DFT results

1. InGaPAs (space group Pmm2), (100) slab, t$_{film}$ = 10.1 Å: optPBE-vdW CBM depth below vacuum 4.24 eV